Calculated properties

Q: What does HSE06 hybrid DFT give for Cu4Cd2Si2Te5S3 [#1]?
A: The energy relative to the composition-weighted average of Cu2CdSiS4 and Cu2CdSiTe4 in their Pmn21 forms is 45.94 meV per atom.

Q: What does r2SCAN meta-GGA give for CsAlTe2 [#15]?
A: The a-axis length is 8.323 angstrom, the cell parameter along the b axis is 13.48 angstrom, the unit-cell edge length c is 6.570 angstrom, the volumetric mass density is 4.086 g/cm3, the mean nearest-neighbour distance is 2.976 angstrom and the cell angle beta (conventional cell) is 113.7 deg.

Q: What does r²SCAN+rVV10 give for MnFeCo2Ni4 [P-4m2]?
A: The mean density of states in a window of roughly ±0.4 eV centred on EF is 0.689 states/eV per atom, the near-EF spin polarization is -52.93 % and the maximum local spin moment is 3.519 Bohr magnetons.

Task: estimate the r²SCAN+D3(BJ) result for SrBiSe2F [#129].
Answer: harmonic average of the effective mass of holes over crystal directions 0.197 m0

Task: estimate the HSE06 hybrid DFT result for a neutral Ag vacancy (VAg) in Au3Ag2 [#83] (30-atom simulation cell, Au-rich chemical potentials) (remark: doubtful: it includes the strain energy of another functional's geometry).
Answer: E_f 0.64 eV

Q: What does PET-MAD-S 1.6 (machine-learned potential) give for FrK2Ag3Bi2 [R-3m]?
A: The volume is 35.1 Å³/atom.

Task: estimate the DFT-LDA result for Ca2Cu3 [#164] (remark: doubtful: it includes the strain energy of another functional's geometry).
Answer: ΔEf -0.06 eV per atom

Task: estimate the OFR2 result for Mg4La2PtCu [#38].
Answer: volume 22.8 Å³/atom